First-principles data

Task: estimate the r2SCAN meta-GGA result for NbRu3Ga2 (P4/mmm).
Answer: volume 14.3 Å³ per atom